DFT results

## SrFe2OS2 [Pmmn], temperature: 300
DFT-HSE06 results
remark: without scattering by spins
HSE06 BTE lattice thermal conductivity κL in the best-conducting direction at 300 K: 3.46 W/(m K)
average isotopically pure lattice thermal conductivity at 300 K (BTE, HSE06): 2.92 W/(m K)
a-axis lattice thermal conductivity at 300 K (BTE, HSE06): 3.46 W/(m K)
HSE06 phonon thermal conductivity in the b direction at 300 K from Boltzmann transport theory: 3.00 W/(m K)
lattice part of the thermal conductivity parallel to c at 300 K (Boltzmann transport theory, HSE06 hybrid DFT): 2.28 W/(m K)

## HgCu2GeTe3S [Cm]
DFT-HSE06 results
remark: k-mesh untested
a-axis lattice thermal conductivity at 300 K (BTE, HSE06): 1.52 W/(m K)
HSE06 phonon thermal conductivity in the b direction at 300 K from Boltzmann transport theory: 1.42 W/(m K)
lattice part of the thermal conductivity parallel to c at 300 K (Boltzmann transport theory, HSE06 hybrid DFT): 1.40 W/(m K)
average isotopically pure lattice thermal conductivity at 300 K (BTE, HSE06): 1.43 W/(m K)
HSE06 BTE lattice thermal conductivity κL in the best-conducting direction at 300 K: 1.52 W/(m K)

## AlScCO [R-3m], temperature: 600, bands: hse06, carriers: electrons, doping: 19
AMSET without the carriers' screening of phonons (r²SCAN's bands fitted to HSE06's, with spin-orbit coupling) results
electron mobility at 600 K (AMSET): 29 cm²/(V s)
electron drift mobility along the second-best axis at T = 600 K from AMSET: 41 cm²/(V s)
fraction of electron scattering due to polar phonons in the pure crystal at 600 K: 98 %
inverse electron lifetime due to polar phonons in the impurity-free crystal at 600 K: 118.3 per ps
μe (n = 10¹⁹ cm⁻³, 600 K, AMSET): 24 cm²/(V s)
electrical conductivity σ calculated with AMSET for 10¹⁹ cm⁻³ electron doping at 600 K: 39 S/cm

## TbLa6Te8 [Fm-3m]
DFT-r2SCAN results
E_f: -1.83 eV/atom

## TmAgW2O8 [C2/m]
DFT-HSE06 results
HSE06 BTE lattice thermal conductivity κL in the best-conducting direction at 300 K: 1.58 W/(m K)

## YNi3Si2 [P6/mmm], (11-21) surface
DFT-r2SCAN results
surface energy per unit area: 1.71 J m⁻²

## Sc4As2O9 [P1]
r²SCANh results
E_f: -2.85 eV/atom

## VBaTeO6 [P-31c]
DFT-r2SCAN results
total magnetic moment per atom: 0.00 μ_B/atom

## CuNi9Ta2 [P4/mmm]
DFT-r2SCAN results
imaginary part of the interband dielectric function averaged over 800–2500 nm: 45.3
volume-normalized absorption cross-section of a small spherical particle in water, averaged over λ = 700–1350 nm: 2.5 μm² per μm³
volume-normalized absorption cross-section of a small spherical particle in water, averaged over λ = 400–700 nm: 9.4 μm² per μm³

## C36 Ni2Mg, wavelength: 1000, thickness: 10
r²SCAN+rVV10 results
color coordinate b*: 6
C*: 6
solar absorptance of a flat surface: 33 %
luminous transmittance in daylight (10 nm film): 27 %
energy width of the hyperbolic regime: 0.00 eV
ΔR between polarizations at 1000 nm: 3 points

## K2SiAs2 (010) [Ibam]
r²SCAN+rVV10 results
ionisation energy: 2.70 eV

## Cu2MnTe3 [P21/m]
DFT-r2SCAN results
volume per atom: 24.6 Å^3/atom

## AgLaCa2F8 [I4/mmm]
DFT-r2SCAN results
D_calc: 4.53 g/cc
energy relative to competing phases: 38 meV per atom
cohesive energy per atom: 5.28 eV/atom

## Li2TiAs2 [P-3m1]
r²SCAN+rVV10 results
D_calc: 4.16 g/cc
energy relative to competing phases: 36 meV per atom
cohesive energy per atom: 3.69 eV/atom
DOS at the Fermi level: 0.18 per eV per atom

## VMnLiO4 [Cmcm]
r²SCAN+U results
largest atomic magnetic moment: 4.19 μB
volume magnetization μ0M: 0.00 T
lowest energy among non-FM spin configurations, referenced to FM: -10 meV per magnetic atom

## In4NiPr [Cmcm]
DFT-r2SCAN results
bulk modulus B0: 74 GPa